Calculated properties

Within vdW-DF-cx, a neutral Ti self-interstitial in TiPt4S4Se6 [#156] (supercell size: 45 atoms, reference: pure elements) (remark: doubtful: it includes the strain energy of another functional's geometry) is found to have a defect formation energy of -1.83 eV.

Within r2SCAN+SOC, the (11-20) face of ZrPdAg [#194] (film thickness 9.4 Å) is found to have a work function of 4.05 eV.

Within PBEsol+SOC, the (1 0 0) face of CeAgAs2 [#129] (film thickness 6.1 Å) is found to have a net moment of 0.11 μB per atom.

Within r2SCAN+rVV10, a Cl atom occupying an O lattice site in double perovskite Sr2CoNbO6 [#225] (1 out of 24) (remark: doubtful: it includes the strain energy of another functional's geometry) is found to have a substitution energy of 4.03 eV.

Within r2SCAN, the (1 1 0) face of K2RuBr6 [#12] (film thickness 11.7 Å) is found to have an electron affinity of 5.61 eV.

The (1 0 0) face of CsTlCu2Cl4 [#23] (film thickness 18.4 Å) was studied in PBEsol, where its surface energy equals 0.11 J/m².

Within r2SCAN, the (100) surface of TiAu4 [I4/m] (6.5 Å film) is found to have a density of states within about 0.2 eV of the Fermi level of 0.680 states/eV per atom.

A Sb atom occupying a Sn lattice site in Au2Cu2Sn [#127] (1 out of 6) was studied in r2SCAN+SOC, where its density of states within about 0.4 eV of the Fermi level equals 0.261 states/eV per atom.

Within PBEsol, a neutral Ni-on-Pd antisite in FePtPdNi [I-4m2] (32-atom cell) is found to have a density of states within about 0.4 eV of the Fermi level of 1.051 states/eV per atom, a spin polarisation near the Fermi level of -33.90 %, a net spin moment of the cell of 34.6 μB and a largest spin moment on one atom of 3.093 μB.

Within PBEsol, the neutral Rb vacancy (site 1 of 2) in Rb3LaCl6 [#148] (periodic cell with 30 atoms) is found to have a theoretical widest gap near the Fermi level of 4.779 eV and a theoretical gap between filled and empty levels of 0.000 eV.

Zr substituting for Nb (site 4 of 4) in Nb15Rh [Pm-3m] (1 in 30) was studied in r2SCAN, where its density of states within about 0.4 eV of the Fermi level equals 1.145 states/eV per atom.

Cd substituting for In (site 2 of 3) in In3Ga2Al3As8 [P222] (1 in 6) was studied in r2SCAN (remark: doubtful), where its net spin moment of the cell equals 0.289 μB and its largest spin moment on one atom equals 0.039 μB.

A 2D form of Ag2TeCl6 [#148] (2L) was studied in rev-vdW-DF2, where its mean electron mass equals 0.81 electron masses.

Zr2Si (dizirconium silicide) [#140] was studied in r2SCAN+rVV10, where its density of states within about 0.4 eV of the Fermi level equals 0.512 states/eV per atom.

Within PBEsol, VMo3B4 [Pm] is found to have a volume of 9.9 Å³ per atom.

A Cd atom occupying a Co lattice site (site 1 of 2) in FeCo2NiSe6 [#146] (1 out of 6) was studied in PBEsol+DMFT, where its largest lasting moment of a d shell in the paramagnet equals 1.232 μB and its largest instantaneous moment of a d shell equals 2.096 μB.

The (100) surface of WFe2Ni [I-4m2] (7.2 Å film) was studied in PBEsol, where its net moment equals 0.68 μB per atom.

A W atom occupying a Ta lattice site (site 2 of 2) in Ta4VMoC4 [#2] (1 out of 12) was studied in r2SCAN (remark: doubtful: the cells may differ in a second way, such as a distortion that only some of them made, so their differences needn't come from the stated change), where its mean distance from the doped site to its 3 nearest neighbours equals 2.109 Å.

Within HSE06, a film, in (110) orientation, of FeCoZn (~10 Å thick) is found to have a work function of 4.94 eV.

A Mn atom occupying a Ru lattice site in Ta6CrRu [#139] (1 out of 4) was studied in SevenNet-0 (machine-learned potential), where its substitution energy equals 0.55 eV.

Within HSE06, SrMg2Cu2Sn2 [#166] (remark: doubtful: it includes the strain energy of another functional's geometry) is found to have an energy of formation of -0.36 eV per atom.

Within LDA, a Sn atom occupying an As lattice site (next to 4 In) in In3AlAs2Sb2 [#25] (1 out of 8) (remark: doubtful: it includes the strain energy of another functional's geometry) is found to have a substitution energy of 1.05 eV.

Within rev-vdW-DF2, a Re atom occupying an Ir lattice site in IrGe4 [#152] (1 out of 6) (remark: doubtful: it includes the strain energy of another functional's geometry) is found to have a substitution energy of 1.64 eV.

Within HSE06, Co substituting for Si (site 4 of 7) in SnGe2Si7 [Imm2] (1 in 35) is found to have a theoretical widest gap near the Fermi level of 0.412 eV and a theoretical gap between filled and empty levels of 0.000 eV.

Within r2SCAN, Ti substituting for Al (site 2 of 2) in GaAl6P7 [R3] (1 in 12) is found to have a lattice constant a of 10.27 Å, a lattice constant c of 9.502 Å, a mean distance from the doped site to its 4 nearest neighbours of 2.438 Å and a change in volume per atom of 0.922 %.

Within HISS, a Si atom occupying an Al lattice site (next to 3 P and 1 Sb) in Al5PAsSb3 [#160] (1 out of 20) (remark: doubtful) is found to have a net spin moment of the cell of 0.500 μB and a largest spin moment on one atom of 0.099 μB.

Within PBEsol, a Mo atom occupying a Si lattice site (site 1 of 3) in BaSi2 (barium disilicide) [#62] (1 out of 16) is found to have a largest spin moment on one atom of 0.974 μB.

Within PET-OMat-S (machine-learned potential), La4Cu4AsP3 [#44] is found to have a transverse speed of sound in a polycrystal of 3.085 km/s and an elastic Debye temperature of 371.7 K.

Within r2SCAN, a Ta atom occupying a vanadium lattice site in ZrV4Mo [#216] (1 out of 16) is found to have a lattice constant a of 7.188 Å, a mean distance from the doped site to its 6 nearest neighbours of 2.617 Å and a change in volume per atom of 1.519 %.

Within r2SCAN+rVV10, Se4TeO [C2] is found to have a reflectance at 589 nm of 37.85 %, an extinction coefficient at 589 nm of 0.845, a refractive index at 193 nm of 1.565 and an extinction coefficient at 193 nm of 1.108.

Measurements on HfO2 (phase not stated) find a formation enthalpy of -273.6 kcal/mol, or -3.955 eV/atom (298.15 K, combustion calorimetry). cotunnite hafnia was studied in LDA (remark: doubtful: it includes the strain energy of another functional's geometry), where its energy of formation equals -4.00 eV per atom.

Within r2SCAN, P substituting for O (site 1 of 4) in Mg7ZnO8 [Pmmm] (1 in 16) is found to have a net spin moment of the cell of 0.999 μB and a largest spin moment on one atom of 0.328 μB.